| formula | space group | case | theory | electronic density of states near the Fermi level (within about 0.2 eV) [states/eV per atom] |
|---|---|---|---|---|
| γ-TiCu | P4/nmm | (001) surface, 17.8 Å film | PBE | 0.960 |